Ni3Th3As4 in #220 by r2SCAN+rVV10 => atomic volume 19 Å3/atom